DFT results

r²SCAN predicts that ZnNa2O2 [P2_1/c, No. 14] has a volume of 12.9 Å³/atom.